Calculated properties

Within r2SCAN+rVV10, the etch step *CuI + *I → CuI2(g) (the Cu is an adatom, and takes I from the terrace) on Cu(111) with 1.1 I/nm² on the terrace (surface unit cell of 0.88 nm²) is found to have a copper-iodine distance in the transition-state geometry, for the bond that forms of 3.45 Å, a length of the shortest of 3 scissile Cu-I bonds in the transition-state geometry of 2.68 Å, a Cu–I separation at the saddle point (longest of 3 bonds broken in the reaction) of 2.70 Å and a lower bound on the imaginary-mode wavenumber of the transition state of 42 cm^-1.